DFT results

crystal, case, theory, remark, result
Pca2_1 ZrO₂ (111) slab in vacuum (5 cation layers), "polarization along c, H₂O adsorbed on both sides, 6 per side per 46 Å² surface cell", PBEsol on r²SCAN+rVV10 geometries, not checked against measurements; includes the effect of the field from its faces' net charge, "surface excess energy per unit area relative to the parent crystal and gaseous H₂O at 0 K, averaged over both sides -0.742 J/m^2; relative energy (references: bulk monoclinic P21/c and free H₂O, 0 K) -159.8 meV per cation"
Pca2_1 Hf₀.₅Zr₀.₅O₂ (001) slab in vacuum (8 cation layers), "polar c axis, alternating Hf/Zr layers, bare surfaces named for the polarization before relaxation", r²SCAN+rVV10, "not checked against measurements; the film left that phase as it relaxed, and what it became depends on the search", slab energy in excess of the bulk crystal divided by the total area of both surfaces 2.023 J/m^2; E_rel (reference: bulk monoclinic P21/c) 456.7 meV per cation; vacuum level on the side the polarization points toward minus that on the opposite side -0.16 eV
Pca2_1 HfO₂ (111) slab in vacuum (4 cation layers), "polar axis along c, clean surfaces", LDA on r²SCAN+rVV10 geometries, not checked against measurements; includes the effect of the field from its faces' net charge, slab energy in excess of the bulk crystal divided by the total area of both surfaces 1.632 J/m^2; E_rel (reference: bulk monoclinic P21/c) 620.6 meV per cation
a free-standing (010) film of 3 cation layers cut from θ (C2/m) Al2O3, "indexed on a 11.8 × 2.9 × 5.6 Å cell, bare", HSE06 on r²SCAN+rVV10 geometries, "not checked against measurements; the film left that phase as it relaxed, and what it became depends on the search", "slab energy in excess of the bulk crystal divided by the total area of both surfaces 1.176 J/m^2; energy relative to the bulk α (corundum, R-3c) phase 828.4 meV per cation; magnitude of the vacuum-level step across the film 0.00 eV"